First-principles data

Calculations on the point defect Zn_Pt (next to 2 Ge, 2 Ni, 2 Pt and 4 Si) in GeNiPtSi (space group Pm, #6) (1-in-8 replacement) with r2SCAN meta-GGA (remark: doubtful: it includes the strain energy of another functional's geometry) yield an energy of substitution of 2.20 eV.

Calculations on the point defect P_C (site 4 of 5) in carborundum (space group P3m1, #156) (1-in-20 replacement) with revPBE (remark: doubtful: it includes the strain energy of another functional's geometry) yield an energy of substitution of 2.59 eV.